First-principles data

| crystal | theory | remark | result |
|---|---|---|---|
| In-Al-O in the amorphous phase, cation composition In:Al = 2:1 | r²SCAN | a learned potential made the glass; not checked against measurements | population of 2-fold O sites as a share of all O 0 %; population of 3-fold O sites as a share of all O 58 %; population of 4-fold O sites as a share of all O 42 %; population of 5-fold O sites as a share of all O 0 % |
| amorphous InGaZnO4 of low density (4.75 g/cm³) | r²SCAN | a learned potential made the glass | population of 2-fold O sites as a share of all O 0 %; population of 3-fold O sites as a share of all O 73 %; population of 4-fold O sites as a share of all O 27 % |